Calculated properties

| Formula | Space group | Case | measured | Method | Remark | Calculated E_gap [eV] |
|---|---|---|---|---|---|---|
| K2TlVSe4 | I-42m | - | - | LAK | - | 1.65 |
| beta-sodium azide | - | - | - | HSE06 hybrid DFT | - | 5.46 |
| Ta3ZrC4 | P-6m2 | - | - | HSE06 hybrid DFT | - | 0.00 |
| InScZr | I4mm, no. 107 | - | - | N12 | - | 0.00 |
| Al2AsGa2N3 | P3m1, no. 156 | - | - | optB88-vdW | - | 0.00 |
| As3BGa2 | I-4m2, no. 119 | -1.5% biaxial strain in the (001) plane | - | HSE06 hybrid DFT | - | 1.36 |
| Pb3SSe2TeZn | Amm2, no. 38 | - | - | DFT (PBEsol) | doubtful: it relaxed to a cell whose proportions differ from the given one's by over 8% | 0.25 |
| AuGeSr2 | Amm2, no. 38 | - | - | DFT (PBEsol) | - | 0.00 |
| 2H-copper aluminum oxide | P63/mmc, no. 194 | +0.8% biaxial strain in the (10-10) plane | - | HSE06 hybrid DFT | - | 3.39 |
| Cs2K2Mg4P3Sb | I4mm, no. 107 | on the lattice of Cs2K2Mg4SbAs3 | - | DFT (PBEsol) | - | 1.15 |
| Ba2TlTaO6 | Fm-3m | - | - | PBE0 | - | 4.79 |
| Ni2Ti | Cmcm, no. 63 | - | - | HSE06 hybrid DFT | - | 0.00 |
| Al4As4GaInP2 | Cm, no. 8 | +3% biaxial strain in the (100) plane | - | HSE06 hybrid DFT | - | 1.91 |
| InAlAsSb | Pmm2 | -2.4% biaxial strain in the (100) plane | - | r2SCAN0 | - | 1.88 |
| SeZr | P63/mmc, no. 194 | - | - | HSE06 hybrid DFT | - | 0.00 |
| GeLi2PbS4 | I-42m, no. 121 | -2.4% uniaxial strain along [001] | unstrained GeLi2PbS4 (tetragonal, I-42m): band gap 2.41 eV | HSE06 hybrid DFT | - | 3.11 |